DFT results

DFT (PBEsol) run on PdNi₂Zn intermetallic (space group P4/mmm), lattice fixed to that of PdNi₂Al finished: longitudinal acoustic velocity (polycrystalline average) = 5.297 km s⁻¹, transverse sound velocity vt of the polycrystalline aggregate = 2.578 km s⁻¹, elastic Debye temperature θD = 375.9 K
DFT (PBEsol) run on MgBe3S3Se (space group Pmm2) finished: hole effective mass (harmonic mean over directions) = 0.586 mₑ, G_Hill = 40.97 GPa, Hill Young's modulus EH = 105.2 GPa, polycrystalline Poisson's ratio ν (Hill average) = 0.283, longitudinal acoustic velocity (polycrystalline average) = 6.948 km s⁻¹